Hf3SSe3Te2 (space group Cm) (+0.8% biaxial strain in the (100) plane) was studied in rev-vdW-DF2, where its average DOS within approximately ±0.2 eV of the Fermi level equals 0.110 states/eV per atom, its strain energy Es equals 0.442 meV per atom and its mean in-plane normal stress in the tension-positive convention equals 0.427 GPa.

tetragonal BaCdPt (space group P4/nmm, No. 129) was studied in DFT-LDA (remark: doubtful), where its average DOS within approximately ±0.2 eV of the Fermi level equals 0.312 states/eV per atom.

Within r2SCAN meta-GGA, rhombohedral PtCo2Ni2Al5 (space group R3m, No. 160) is found to have an average DOS within approximately ±0.2 eV of the Fermi level of 0.260 states/eV per atom.

rhombohedral V2GaC (space group R-3m, No. 166) was studied in r2SCAN meta-GGA, where its average DOS within approximately ±0.2 eV of the Fermi level equals 0.602 states/eV per atom and its mean Fermi speed equals 3.280 10⁵ m/s.